Task: estimate the ωB97M-V//ωB97X-D3(BJ) result for the gas-phase ion-pair formation e⁻ + ZrFCl → ZrCl⁺ + F⁻ + e⁻ (remark: not checked against measurements).
Answer: reaction threshold energy from thermochemistry at 0 K 10.02 eV

Q: What does ωB97M-V//ωB97X-D3(BJ) give for the gas-phase dissociative ionization e⁻ + BMe2(OEt) → BMe2 + OEt⁺ (rearranged) + 2 e⁻ (remark: not checked against measurements)?
A: The reaction threshold energy from thermochemistry at 0 K is 12.11 eV.

Task: estimate the CCSD(T)//ωB97X-D3(BJ) result for the gas-phase electron-impact dissociative ionization MoF₄Cl + e⁻ → F⁺ + MoF₃Cl + 2e⁻ (remark: not checked against measurements; some of this molecule's thresholds have a large triples correction).
Answer: reaction threshold energy from thermochemistry at 0 K 21.21 eV

Q: What does B2GP-PLYP-D3(BJ)//ωB97X-D3(BJ) give for the gas-phase ion-pair formation e⁻ + NbEtF4 → NbEtF3⁺ + F⁻ + e⁻ (remark: not checked against measurements)?
A: The reaction threshold energy from thermochemistry at 0 K is 9.30 eV.

Task: estimate the ωB97M-V//ωB97X-D3(BJ) result for the ionizing electron–AlCl₂(OH) collision producing AlCl₂ + OH⁺ + 2e in the gas phase (remark: not checked against measurements).
Answer: reaction threshold energy from thermochemistry at 0 K 18.43 eV

Task: estimate the PBE0-D3(BJ)//ωB97X-D3(BJ) result for dissociative attachment of an electron to an isolated Si(NiPr₂) molecule yielding NiPr₂⁻ and atomic Si (remark: not checked against measurements).
Answer: reaction threshold energy from thermochemistry at 0 K 3.19 eV

Q: What does B2GP-PLYP-D3(BJ)//ωB97X-D3(BJ) give for the gas-phase electron-impact dissociative ionization e + WHCl → WCl⁺ + H + 2e (remark: not checked against measurements)?
A: The reaction threshold energy from thermochemistry at 0 K is 10.81 eV.

Q: What does ωB97M-V//ωB97X-D3(BJ) give for the gas-phase dissociative ionization e⁻ + TiEtCl3 → TiCl3 + C2H5⁺ + 2 e⁻ (remark: not checked against measurements; unsure, as CCSD(T) disagrees)?
A: The reaction threshold energy from thermochemistry at 0 K is 9.98 eV.

Task: estimate the ωB97M-V//ωB97X-D3(BJ) result for the ionizing electron–Zn(OH)₂ collision producing Zn(OH) + OH⁺ + 2e in the gas phase (remark: not checked against measurements).
Answer: reaction threshold energy from thermochemistry at 0 K 17.17 eV

Q: What does B2GP-PLYP-D3(BJ)//ωB97X-D3(BJ) give for the gas-phase ion-pair formation e⁻ + CuF(dmap) → Cu(dmap)⁺ + F⁻ + e⁻ (dmap: 1-dimethylamino-2-propoxo) (remark: not checked against measurements)?
A: The reaction threshold energy from thermochemistry at 0 K is 8.20 eV.

Q: What does PBE0-D3(BJ)//ωB97X-D3(BJ) give for the gas-phase dissociative electron attachment e⁻ + GaEt2Cl → GaEtCl⁻ + C2H5 (remark: not checked against measurements)?
A: The reaction threshold energy from thermochemistry at 0 K is 1.06 eV.

Q: What does ωB97M-V//ωB97X-D3(BJ) give for the gas-phase dissociative electron attachment e⁻ + TaO2Cl → TaO2 + Cl⁻ (remark: not checked against measurements)?
A: The reaction threshold energy from thermochemistry at 0 K is 1.07 eV.

Task: estimate the B2GP-PLYP-D3(BJ)//ωB97X-D3(BJ) result for the gas-phase dissociative ionization e⁻ + OsOF3 → OsF3⁺ + O + 2 e⁻ (remark: not checked against measurements).
Answer: reaction threshold energy from thermochemistry at 0 K 15.24 eV

Q: What does ωB97M-V//ωB97X-D3(BJ) give for the gas-phase ion-pair formation e⁻ + AlMe2(NH3) → AlMe(NH3)⁺ + CH3⁻ + e⁻ (remark: not checked against measurements)?
A: The reaction threshold energy from thermochemistry at 0 K is 8.44 eV.

Task: estimate the r²SCAN-D4//ωB97X-D3(BJ) result for the gas-phase dissociative electron attachment e⁻ + TiCp(NH2)2 → TiCp(NH2) + NH2⁻ (remark: not checked against measurements).
Answer: reaction threshold energy from thermochemistry at 0 K 3.29 eV

Q: What does CCSD(T)//ωB97X-D3(BJ) give for the gas-phase ion-pair formation e⁻ + GaHEt → GaH⁻ + C2H5⁺ + e⁻ (remark: not checked against measurements)?
A: The reaction threshold energy from thermochemistry at 0 K is 9.22 eV.

Task: estimate the r²SCAN-D4//ωB97X-D3(BJ) result for the gas-phase ion-pair formation e⁻ + Zr(MeCp)Me → Zr(MeCp)⁺ + CH3⁻ + e⁻ (remark: not checked against measurements).
Answer: reaction threshold energy from thermochemistry at 0 K 8.35 eV

Task: estimate the r²SCAN-D4//ωB97X-D3(BJ) result for the reaction BH(OH)₂(g) + e⁻ → B(OH)₂⁻(g) + H(g) (remark: not checked against measurements).
Answer: reaction threshold energy from thermochemistry at 0 K 4.01 eV

Q: What does CCSD(T)//ωB97X-D3(BJ) give for the gas-phase ion-pair formation e⁻ + V(O)Me2 → V(O)Me⁺ + CH3⁻ + e⁻ (remark: not checked against measurements; some of this molecule's thresholds have a large triples correction)?
A: The reaction threshold energy from thermochemistry at 0 K is 10.26 eV.

Q: What does CCSD(T)//ωB97X-D3(BJ) give for dissociative electron attachment to gas-phase CFBrI₂ yielding F⁻ and CBrI₂ (remark: not checked against measurements)?
A: The reaction threshold energy from thermochemistry at 0 K is 0.90 eV.

Task: estimate the r²SCAN-D4//ωB97X-D3(BJ) result for dissociative attachment of an electron to an isolated Sn(SiH₃) molecule yielding SiH₃⁻ and atomic Sn (remark: not checked against measurements; an atom's spin-orbit lowering may be too small).
Answer: reaction threshold energy from thermochemistry at 0 K 0.82 eV

Task: estimate the PBE0-D3(BJ)//ωB97X-D3(BJ) result for the gas-phase dissociative electron attachment e⁻ + SnCl3(O2CH) → SnCl3 + O2CH⁻ (remark: not checked against measurements).
Answer: reaction threshold energy from thermochemistry at 0 K 0.04 eV

Q: What does CCSD(T)//ωB97X-D3(BJ) give for the gas-phase electron-impact dissociative ionization NbF₄ + e⁻ → F⁺ + NbF₃ + 2e⁻ (remark: not checked against measurements; a ground state's spin is unsure)?
A: The reaction threshold energy from thermochemistry at 0 K is 23.03 eV.

Q: What does ωB97M-V//ωB97X-D3(BJ) give for the gas-phase electron-impact dissociative ionization e + RuH₂F → RuHF⁺ + H + 2e (remark: not checked against measurements; a species has a lower, rearranged form)?
A: The reaction threshold energy from thermochemistry at 0 K is 11.34 eV.